{"formula": "tetragonal WPd6Ag", "sg": "#123", "xc": "r2SCAN", "width of the energy range where the principal components of Re ε differ in sign [eV]": 0.00, "mean interband ε″ (800–2500 nm)": 48}
{"formula": "orthorhombic Mn2O(PO4)2", "sg": "#62", "xc": "r2SCAN+U", "mean atoms-in-molecules (AIM) basin volume for Mn [Å3]": 6.8, "mean atoms-in-molecules (AIM) basin volume for P [Å3]": 2.8, "mean atoms-in-molecules (AIM) basin volume for O [Å3]": 14.9}
{"formula": "monoclinic Li5PaO5", "sg": "#12", "xc": "r2SCAN", "r2SCAN band gap without spin-orbit coupling [eV]": 3.54}
{"formula": "CoNiGa2", "sg": "Cmcm", "xc": "r2SCAN", "interband imaginary permittivity ε″ at 3 eV": 10, "interband imaginary permittivity ε″ at 5 eV": 10}
{"formula": "triclinic Ag5Al4", "sg": "#2", "xc": "r2SCAN", "G-modulus [GPa]": 45.1, "Young's modulus of elasticity [GPa]": 118, "Poisson ratio": 0.31, "D_calc [g/cm³]": 7.28, "bulk modulus B [GPa]": 106, "A^U": 0.29}
{"formula": "orthorhombic Fe2NiB", "sg": "#62", "xc": "r2SCAN", "ΔEf [eV atom⁻¹]": -0.15}
{"formula": "Mg2Ag4Zn3", "sg": "C2/m", "xc": "r2SCAN", "bulk resistivity times mean free path along the axis where the product is largest [×10⁻¹⁶ Ω m²]": 12.8}
{"formula": "PuPS4", "sg": "P-1", "xc": "r2SCAN+rVV10", "electron effective mass at 3° from [1−10] [m_0]": 3.0, "electron effective mass at 3° from [110] [m_0]": 32}